First-principles data

* LuZnSi (space group P63/mmc): DFT (r2SCAN) bulk modulus 94 GPa
* ZrPt₄ (space group I4/m): DFT-PBE bulk modulus 216 GPa